First-principles data

When MnNi2Bi in Pmmn is calculated with r2SCAN+rVV10, the crystal density is 9.21 g/cm3, the energy relative to competing phases is 69 meV per atom, the cohesive energy per atom is 4.06 eV/atom and the DOS at E_F is 0.39 per eV per atom.
When ScHf2N in P2/m is calculated with r²SCAN, the crystal density is 10.21 g/cm3, the energy relative to competing phases is 12 meV per atom and the DOS at E_F is 0.35 per eV per atom.
We ran r²SCAN on Li2Fe3N3 in P1 and found that its crystal density is 4.64 g/cm3, its energy relative to competing phases is 97 meV per atom and its cohesive energy per atom is 4.19 eV/atom.
We ran r²SCAN on Sr4ZnO5 in Pnma and found that its crystal density is 5.06 g/cm3, its energy relative to competing phases is 42 meV per atom and its cohesive energy per atom is 4.96 eV/atom.
We ran r²SCAN on Ni2AlB3 in P6_3/mmc and found that its crystal density is 5.42 g/cm3, its cohesive energy per atom is 5.17 eV/atom and its DOS at E_F is 0.204 per eV per atom.
When Cu2SnTaTe5 in P6_3mc is calculated with r2SCAN+rVV10, the crystal density is 7.20 g/cm3, the energy relative to competing phases is 118 meV per atom, the cohesive energy per atom is 3.80 eV/atom and the DOS at E_F is 0.50 per eV per atom.
When Ba6Ni2O9 in Pmmm is calculated with r²SCAN, the crystal density is 6.21 g/cm3, the cohesive energy per atom is 5.12 eV/atom and the DOS at E_F is 0.109 per eV per atom.
When FeHf2ZrN5 in Cm is calculated with r²SCAN, the crystal density is 8.95 g/cm3, the energy relative to competing phases is 28 meV per atom, the cohesive energy per atom is 6.67 eV/atom and the DOS at E_F is 0.05 per eV per atom.
When pyrite-type FeSe2 is calculated with r²SCAN, the crystal density is 7.39 g/cm3 and the cohesive energy per atom is 3.51 eV/atom. In experiments on it, the density is 7.34 g/cm³ (dzharkenite, pyrite type, from X-ray cell).
When ZrTa2O7 in C2/c is calculated with r2SCAN+rVV10, the crystal density is 7.72 g/cm3, the energy relative to competing phases is 23 meV per atom and the cohesive energy per atom is 7.57 eV/atom.
We ran r2SCAN+rVV10 on Sc2Si2N4Se in P2_1 and found that its crystal density is 4.06 g/cm3, its energy relative to competing phases is 187 meV per atom and its cohesive energy per atom is 5.98 eV/atom.
When Mn2FePt in P4/mmm is calculated with r²SCAN, the crystal density is 11.00 g/cm3, the energy relative to competing phases is 88 meV per atom, the cohesive energy per atom is 4.54 eV/atom and the DOS at E_F is 0.44 per eV per atom.